DFT results

| Compound | Case | Theory | Remark | Initial-state As 3d binding-energy shift from the perfect crystal (mean over 4 atoms 3.7 Å from the defect's centre) [eV] | Initial-state As 3d binding-energy shift from the perfect crystal (mean over 8 atoms 4.0 Å from the defect's centre) [eV] |
|---|---|---|---|---|---|
| ZB gallium arsenide | point defect V_As, charge -1 | r2SCAN | such values missed their lab check; one k-point can split like atoms by about 0.3 eV | -0.18 | -0.31 |